Calculations on LiV2O4 (space group Fd-3m) (-1.5% biaxial strain in the (001) plane) with r²SCAN yield a magnetic moment of 0.43 μB/atom.